Compound	System	Functional	Result
gaseous Cu(NH2)(acac)	name: (acetylacetonato)(amido)copper	ωB97X-D3(BJ)	Hirshfeld charge on Cu 0.56 e; Hirshfeld charge on the NH2 ligand -0.21 e; Hirshfeld charge on the acac ligand -0.36 e; Hirshfeld atomic spin population of copper 0.54; net spin population on the amido moiety in the Hirshfeld scheme 0.36; Hirshfeld spin population on the acetylacetonato ligand 0.10
gaseous CuCl(vtms)⁻	doublet, anion of: chloro(vinyltrimethylsilane)copper	ωB97X-D3(BJ)	Hirshfeld charge on Cu 0.24 e; Hirshfeld charge on Cl -0.55 e; Hirshfeld charge on the vinyltrimethylsilane ligand -0.69 e; Hirshfeld atomic spin population of copper 0.23; Hirshfeld atomic spin population of chlorine 0.02; Hirshfeld spin population on the vinyltrimethylsilane ligand 0.75